Calculated properties

Calculations on cubic perovskite BiAlO3 with TPSS yield an electron effective mass of 0.19 m_0.
Calculations on ScSbSe2Te (R3m) with PBE yield an electron effective mass of 0.49 m_0.
Calculations on scandium aluminate (R3c, No. 161) with PBEsol (remark: doubtful) yield an electron effective mass of 2.74 m_0.
With LDA, we obtain for a 2D slab of copper iodide (P3m1, No. 156) (1 layer) an electron effective mass of 0.32 m_0.
Calculations on LuTlAsCl (R3m, No. 160) with PBEsol+D3(BJ) yield an electron effective mass of 0.69 m_0.
With LAK, we obtain for rock-salt RbF (Fm-3m) an electron effective mass of 0.47 m_0.
Calculations on CaPbZrTiO6 (Pm, No. 6) with r2SCAN (remark: doubtful) yield an electron effective mass of 1.05 m_0.
With WC, we obtain for MgZnCl4 (C2/m, No. 12) an electron effective mass of 0.45 m_0.
Calculations on hawleyite (cadmium sulphide) with PBEsol+D3(BJ) yield an electron effective mass of 0.13 m_0. When CdS (P63mc) is measured, the electron mass is 0.2 m_e (0 K).
Calculations on titanium orthosilicate (Cmmm, No. 65) with PBE yield an electron effective mass of 0.85 m_0.
Calculations on Mg3ZnSn2O8 (Pm) with r2SCAN yield an electron effective mass of 0.29 m_0.
Calculations on a 2D slab of Bi3Sb3Se5S4 with LAK yield an electron effective mass of 0.17 m_0.
With r2SCAN+D3(BJ), we obtain for Al4MgZnO8 (F-43m, No. 216) an electron effective mass of 0.37 m_0.
With revPBE, we obtain for MgCdZn2S4 (P3m1, No. 156) an electron effective mass of 0.19 m_0.
Calculations on a sheet of 1T-HfS2 (P-3m1) (5 layers) with PBE+D3(BJ) yield an electron effective mass of 0.45 m_0.
Calculations on Y2TaNbO8 (Immm, No. 71) with PBE yield an electron effective mass of 1.06 m_0.
With PBEsol, we obtain for Cs3Sn2PbBr9 (P-3m1, No. 164) an electron effective mass of 0.12 m_0.
With PBE, we obtain for Al4PAs3 (Cm, No. 8) (remark: doubtful) an electron effective mass of 0.32 m_0.
Calculations on Ga8PAs7 (Cm, No. 8) with PBE yield an electron effective mass of 0.02 m_0.
Calculations on indium oxychloride (Pmmn, No. 59) with PBE+D3(BJ) yield an electron effective mass of 0.33 m_0.
With PBE+D3(BJ), we obtain for a 2D slab of beta-zirconium nitride chloride (3 layers) an electron effective mass of 0.57 m_0.
Calculations on 2H-WTe2 (P63/mmc) with LDA yield an electron effective mass of 0.39 m_0.
Calculations on cubic BaSnO3 (Pm-3m) with PBE yield an electron effective mass of 0.16 m_0. When BaSnO3 (cubic perovskite, Pm-3m) is measured, the electron mass is 0.36 m_e (film, 7.6e+20 carriers per cm³, degenerate n-type).
Calculations on a 2D slab of Hf3SSe5 (R3, No. 146) (1 layer) with rev-vdW-DF2 yield an electron effective mass of 0.34 m_0.